crystal; case; theory; remark; shortest bond length Ru-Al [Å]; longest bond length Ru-Al [Å]; shortest bond length Ru-Ru [Å]; longest bond length Ru-Ru [Å]; bond length Ru-Ru (to the adsorbate) [Å]
clean RuAl(110) surface; "surface Ru atom (bonded to 6 Al and 4 Ru, and to Ru of the adsorbate; level with the adsorbate-free surface's top heavy atom) beside intact adsorbed RuCp2, adsorption density 1.00 nm⁻²"; r2SCAN+rVV10; "partly dissociated, with a bond stretched by over 18%; at best metastable, as a reacted form is lower"; 2.55; 2.66; 2.85; 3.11; 2.44